Simulation summary

RbTlB2Br8 (R-3)
functional: r2SCAN+rVV10
bromine 4p occupation number per atom: 5.2
band center ε_4p − E_VBM of occupied Br states: -1.62 eV

Mg2Pd3Zn6 intermetallic (P-1)
functional: r2SCAN meta-GGA
palladium 4d occupation number per atom: 9.6
band center ε_4d − EF of occupied Pd states: -3.42 eV
zinc 3d occupation number per atom: 10
band center ε_3d − EF of occupied Zn states: -7.71 eV

C5H10N2O7P2 (P-1)
functional: r2SCAN+rVV10
oxygen 2p occupation number per atom: 5.0
band center ε_2p − E_VBM of occupied O states: -3.29 eV
nitrogen 2p occupation number per atom: 3.4
band center ε_2p − E_VBM of occupied N states: -6.07 eV

palladium vanadium telluride (PdV2Te6) (C2/m)
functional: r2SCAN+rVV10
palladium 4d occupation number per atom: 9.1
band center ε_4d − EF of occupied Pd states: -3.83 eV
vanadium 3d occupation number per atom: 3.9
band center ε_3d − EF of occupied V states: -1.49 eV
tellurium 5s occupation number per atom: 1.9
band center ε_5s − EF of occupied Te states: -11.19 eV

thallium manganese chromium fluoride (Tl2MnCrF6) (I4/mmm)
functional: r2SCAN+U
thallium 6s occupation number per atom: 1.9
band center ε_6s − E_VBM of occupied Tl states: -4.84 eV
thallium 6p occupation number per atom: 0.5
band center ε_6p − E_VBM of occupied Tl states: -5.93 eV
manganese 3d occupation number per atom: 5.1
band center ε_3d − E_VBM of occupied Mn states: -3.36 eV

RuRh3In4 intermetallic (P4/mmm)
functional: r2SCAN meta-GGA
indium 5p occupation number per atom: 2.0
band center ε_5p − EF of occupied In states: -4.05 eV

LiMn(CO3)(SO4) (P2_1)
functional: r2SCAN+U
oxygen 2p occupation number per atom: 4.8
band center ε_2p − E_VBM of occupied O states: -3.46 eV

europium manganese oxide (EuMn7O12) (Im-3)
functional: r2SCAN+U
europium 5d occupation number per atom: 1.0
band center ε_5d − EF of occupied Eu states: -4.78 eV
europium 4f occupation number per atom: 6.6
band center ε_4f − EF of occupied Eu states: -0.76 eV
manganese 3d occupation number per atom: 4.9
band center ε_3d − EF of occupied Mn states: -4.73 eV

barium manganese uranium sulfide (Ba3MnU2S9) (P-3m1)
functional: r2SCAN+rVV10
barium 5p occupation number per atom: 6.0
band center ε_5p − E_VBM of occupied Ba states: -13.16 eV
manganese 3d occupation number per atom: 5.3
band center ε_3d − E_VBM of occupied Mn states: -2.70 eV
uranium 6d occupation number per atom: 2.9
uranium 5f occupation number per atom: 2.9

niobium tungsten molybdenum boride (NbW2MoB4) (Amm2)
functional: r2SCAN meta-GGA
niobium 4d occupation number per atom: 4.2
band center ε_4d − EF of occupied Nb states: -3.90 eV
tungsten 5d occupation number per atom: 4.9
band center ε_5d − EF of occupied W states: -3.99 eV
molybdenum 4d occupation number per atom: 5.2
band center ε_4d − EF of occupied Mo states: -3.81 eV

potassium iron iridium oxide (KFeIrO6) (C2)
functional: r2SCAN+U
potassium 3p occupation number per atom: 6.0
band center ε_3p − E_VBM of occupied K states: -11.38 eV
iron 3d occupation number per atom: 5.6
band center ε_3d − E_VBM of occupied Fe states: -5.56 eV
iridium 5d occupation number per atom: 5.8
band center ε_5d − E_VBM of occupied Ir states: -5.66 eV

silver copper fluoride (Ag4Cu3F10) (Immm)
functional: r2SCAN+U
silver 4d occupation number per atom: 10
band center ε_4d − E_VBM of occupied Ag states: -1.07 eV
copper 3d occupation number per atom: 9.1
band center ε_3d − E_VBM of occupied Cu states: -3.61 eV
fluorine 2p occupation number per atom: 5.7
band center ε_2p − E_VBM of occupied F states: -3.88 eV